First-principles data

formula & symmetry & functional & result \\
\hline
Ruddlesden-Popper Ba2ZrO4 & I4/mmm & the RPA on formation and cohesion (on PBEsol's orbitals) & cohesive energy E_coh from ACFDT-RPA 6.08 eV per atom \\
half-Heusler LiInSn & - & the RPA on formation and cohesion (on PBEsol's orbitals) & cohesive energy E_coh from ACFDT-RPA 2.57 eV per atom \\
Li3Sn & R-3m & the RPA on formation and cohesion (on PBEsol's orbitals) & cohesive energy E_coh from ACFDT-RPA 2.30 eV per atom \\
CsSrAs & P4/nmm & the RPA on formation and cohesion (on PBEsol's orbitals) & cohesive energy E_coh from ACFDT-RPA 2.61 eV per atom; random-phase-approximation (RPA) formation energy -0.95 eV per atom \\